Computed values

Crystal, System, Functional, Remark, Result
S substituting for Si at the coincidence interface of Si-terminated CoSi2(111) with N-terminated wurtzite AlN(000-1), "A = 1.10 nm² per solute, coincidence lattice of 9:13 surface meshes, azimuthal rotation 13.9°, AlN strained by 0.7% and 0.7%", DFT-r2SCAN, "not checked against measurements; an idealized interface, with no sites tried inside the AlN; the conductor would break within itself first", free-surface segregation energy from a substitutional site in bulk CoSi2 (negative if bound) (solute on the CoSi2 fracture surface) -2.08 eV
Sb substituting for Si at the coincidence interface of Si-terminated CoSi2(111) with Si-terminated 3C-SiC(111), "one solute atom per 1.10 nm², matched at 9:13 surface cells, rotated by 13.9°, SiC strained by 1.5% and 1.5%", DFT-r2SCAN, "not checked against measurements; an idealized interface, with no sites tried inside the SiC; includes a transfer of charge that parted faces wouldn't have", free-surface segregation energy from a substitutional site in bulk CoSi2 (negative if bound) (solute on the SiC fracture surface) -2.31 eV
Si substituting for Co at the coincidence interface of Si-terminated CoSi2(111) with Ru(0001), "1 antisite per 0.86 nm², 7:13 surface-cell coincidence, twist 5.2°, Ru strain 2% and 2%", DFT-r2SCAN, "not checked against measurements; an idealized interface, with no sites tried inside the Ru; the conductor would break within itself first", free-surface segregation energy from a substitutional site in bulk CoSi2 (negative if bound) (antisite atom on the CoSi2 fracture surface) -1.46 eV
Si substituting for Co at the coincidence interface of Si-terminated CoSi2(111) with β-Si3N4(0001), "one antisite in an interface area of 0.49 nm², surface-cell ratio 4:1, relative rotation 0°, mismatch accommodated in Si3N4 (-1.2%, -1.2%)", DFT-r2SCAN, "not checked against measurements; an idealized interface, with no sites tried inside the Si3N4; the fracture surfaces are metastable", free-surface segregation energy from a substitutional site in bulk CoSi2 (negative if bound) (antisite atom on the CoSi2 fracture surface) -1.26 eV